Calculated properties

NiTi2O5 in Cmcm | DFT (PBEsol) | net spin moment: 0.25 μB per atom
Mn4GaAl5 in C2/m, (100) slab, 17.7 Å film | optPBE-vdW | net spin moment: 0.99 μB per atom
Ru5Ir in P-62m, (10-10) slab, 8.1 Å film | r2SCAN meta-GGA | workfunction: 4.37 eV
cadmium dibromide, atomically thin sheet | DFT (PBEsol) | electron affinity (EA): 3.86 eV
B2CS in I-42d | DFT (PBEsol) (remark: without LO-TO splitting) | highest optical phonon frequency at Γ: 1019 cm⁻¹
FeNi2GeO6 in R3 | AM05 | electronic density of states near the Fermi level (within about 0.4 eV): 0.516 states/eV per atom | spin polarization ratio near the Fermi energy: -12.90 % | maximum atom-resolved spin moment: 3.828 μ_B
TiMnSe4 in C2/m, atomically thin sheet, 1 layer | vdW-DF2 | electronic density of states near the Fermi level (within about 0.2 eV): 0.351 states/eV per atom | spin polarization ratio near the Fermi energy: -36.98 % | maximum atom-resolved spin moment: 2.700 μ_B
Sr2Ti2Bi2OF2 in I4/mmm, (100) surface, 6.1 Å film | PET-OMat-S (machine-learned potential) | surface energy: 0.72 J/m²
Ni4Zn3Ge in I4/mmm, (100) slab, 9.6 Å film | HISS (remark: doubtful: it includes the strain energy of another functional's geometry) | surface energy: 1.53 J/m²
ZrNb2MoS8 in P3m1 | r²SCAN+rVV10 (remark: doubtful) | electronic density of states near the Fermi level (within about 0.4 eV): 0.292 states/eV per atom
Mo4SSe2Te5 in Cm, N substituting for Se (site 2 of 2), 1 in 4 | optB88-vdW (remark: doubtful) | net spin magnetization integrated over the cell: 0.001 μ_B | maximum atom-resolved spin moment: 0.000 μ_B
Mo3Al2C in P4132, (001) surface, 5.1 Å film | PET-OMAD-S (machine-learned potential) | surface energy: 2.69 J/m²
La2Rh4AgSb3 in P-4m2, Sr_La defect, 1 in 8 | DFT (PBEsol) | electronic density of states near the Fermi level (within about 0.4 eV): 0.620 states/eV per atom
ScRh3Si7 in R-3c, Pb substituting for Si (9-fold site), 1 in 28 | r2SCAN meta-GGA | electronic density of states near the Fermi level (within about 0.4 eV): 0.190 states/eV per atom
CaLa2Bi9 in P4/mmm, B_i^× defect, 24-atom cell | DFT (PBEsol) | electronic density of states near the Fermi level (within about 0.4 eV): 0.491 states/eV per atom
Cd2Zn2Se3Te in C2, I substituting for Te, 1 in 4 | DFT-LDA | calculated max. energy gap near EF: 0.494 eV | calculated energy gap between occupied and unoccupied states: 0.000 eV
BiAlO3, (100)-oriented slab, about 8 Å thick (on the ordered crystal's own axes), with La for the outermost Bi | DFT-LDA | electron affinity (EA): 3.19 eV
SnGeSSe3 in C2/m, V_Se^× defect (site 3 of 3), 24-atom cell | HSE06+D3(BJ) | calculated max. energy gap near EF: 0.356 eV | calculated energy gap between occupied and unoccupied states: 0.356 eV
CaNi2F6 in C2/m | DD-RSH-CAM | maximum atom-resolved spin moment: 1.864 μ_B | median ħω of optical transitions: 24.41 eV
Ti2Ru3Ni2Al3 in P4mm, V_Ni^× defect (next to 8 Al, 4 Ni and 2 Ru), 40-atom cell | optB88-vdW | electronic density of states near the Fermi level (within about 0.4 eV): 0.469 states/eV per atom
NpS2 in P4/nmm, (001) slab, 14.9 Å film | r2SCAN meta-GGA | surface energy: 0.55 J/m²
ScSnTe in P4/nmm | DFT-LDA | calculated bandgap energy: 0.00 eV
Ru2PtAl3 in Cmmm, neutral Ru vacancy, 24-atom cell | HISS+SOC | electronic density of states near the Fermi level (within about 0.4 eV): 0.190 states/eV per atom
In6GaSn2 in C2/m, neutral Ga-on-In antisite (next to 9 In and 2 Sn), 27-atom cell | HSE06 hybrid DFT | electronic density of states near the Fermi level (within about 0.4 eV): 0.409 states/eV per atom
L12 Pt3Sn in Pm-3m, (311) slab, 6.0 Å film | HSE06 hybrid DFT | electronic density of states near the Fermi level (within about 0.2 eV): 0.454 states/eV per atom
MnCo2Ga3 in P4/mmm | HSEsol | calculated bandgap energy: 0.00 eV
zirconium monosulfide in I4_1md, W_Zr defect, 1 in 18 | MACE-MPA-0 (machine-learned potential) | substitution energy E_sub: 3.41 eV
Ba2ZnPAs in P2_1/m | DFT (PBEsol) | bulk modulus K: 31 GPa
KBOC in R3m, Ba_K defect, 1 in 9 | HSE06 hybrid DFT | lattice parameter along the a axis: 10.12 Å | lattice parameter c: 8.893 Å | average of the 6 shortest interatomic distances from the doping site: 2.812 Å | per-atom volume change ΔV/V0: -0.063 %
W2S3Te, Bi substituting for W (next to 5 S and 1 Te) in a sheet, 1 in 12 | r²SCAN+D3(BJ) (remark: doubtful) | electron affinity (EA): 5.36 eV
TiAuAl in P-6m2, (11-20) slab, 8.7 Å film | rev-vdW-DF2 | workfunction: 4.84 eV
CaNiAgGe in P4/nmm, (100) surface, 5.9 Å film | SevenNet-l3i5 (machine-learned potential) | surface energy: 0.61 J/m²